r2SCAN gives tin-119 Mössbauer spectra of Rh2SnTe [P2_1/c] an isomer shift against CaSnO3 or SnO2 (Sn) of 1.75 mm/s, a quadrupole splitting (Sn) of -1.15 mm/s, a field gradient Vzz (Sn) of 13.0 ×10²¹ V/m² and a field gradient's asymmetry (Sn) of 0.63.

r2SCAN gives EuPb3 [Pm-3m] an elastic constant (C11) of 70.2 GPa, an elastic constant (C12) of 30.0 GPa and an elastic constant (C44) of 25.8 GPa.

r2SCAN predicts that Nb4SnC2Se [P-6m2] has a resistivity times mean free path along worst axis of 31.6 ×10⁻¹⁶ Ω m².

r2SCAN predicts that Sr3Ag7Ga2 [R-3m] has an electrons per atom (filled shells, Ag 4d) of 9.8, a band centre from the Fermi level (filled shells, Ag 4d) of -5.07 eV, an electrons per atom (filled shells, Ga 4s) of 1.5, a band centre from the Fermi level (filled shells, Ga 4s) of -6.20 eV, an electrons per atom (filled shells, Ga 4p) of 2.6 and a band centre from the Fermi level (filled shells, Ga 4p) of -2.90 eV.

r2SCAN+rVV10 predicts that Na2MgUTe4 [P2/m] has a nearest neighbours (Mg–Te) of 3.00 Å, a nearest neighbours (U–Te) of 3.04 Å and a nearest neighbours (Na–Te) of 3.17 Å.

r2SCAN+U gives RbNpF6 [R-3] a field gradient Vzz (Rb) of 4.57 ×10²¹ V/m², a field gradient's asymmetry (Rb) of 0.12, a quadrupole coupling size (Rb) of 14.8 MHz, a highest NQR line (Rb) of 7.40 MHz, a field gradient Vzz (F) of 5.24 ×10²¹ V/m² and a field gradient's asymmetry (F) of 0.08.

HSE06 predicts that CaMg2MnS4 [I4/mmm] has a calculated least direct gap of 3.54 eV.

r2SCAN+rVV10 predicts that Cs2SbI5 [I4mm] has a quadrupole coupling size (Sb) of 136 MHz and a highest NQR line (Sb) of 40.7 MHz.